Computed values

| compound | space group | method | remark | E_f [eV/atom] |
|---|---|---|---|---|
| tetragonal LaRhNiP₂ | P4/nmm, no. 129 | TM | doubtful: it includes the strain energy of another functional's geometry | -1.1 |
| trigonal Y₂HfN₃ | P-3m1, no. 164 | TM | doubtful: it includes the strain energy of another functional's geometry | -1.9 |
| monoclinic Y₈FeGa₂ | C2/m, no. 12 | MACE-MPA-0 (machine-learned potential) | - | -0.2 |
| tetragonal Hf₄SiP | P4/mcc, no. 124 | BLYP | doubtful: it includes the strain energy of another functional's geometry | -0.7 |